DFT results

## GaTiO3 in P-3
the RPA on the rivals' mixture (on r2SCAN's orbitals) results
energy above the mixture of competing phases (RPA): 36 meV atom⁻¹

## GaOF in Pmn21
AMSET without the carriers' screening of phonons (r2SCAN's bands fitted to HSE06's, with spin-orbit coupling) results
relative contribution of polar optical phonons to electron scattering in the pure crystal at 600 K: 87 %
n-type power factor anisotropy at 600 K (AMSET, best-axis peak over worst-axis value at the same doping): 1.1
AMSET-calculated best-axis power factor (PF) at 600 K, maximized over electron concentration: 1.3 μW/(cm K²)
AMSET n-type conductivity at 600 K for n = 10¹⁹ cm⁻³: 19 S/cm
AMSET-calculated mobility at 600 K for an electron concentration of 10¹⁹ cm⁻³: 12 cm²/(V s)

## PbSb2O6-type CaSb2O6 in P-31m
r2SCANh results
E_form: -2.1 eV/atom

## 1T-ZrTe2 in P-3m1, (0001) surface
r2SCAN+rVV10 results
surface energy per unit area: 0.2 J/m²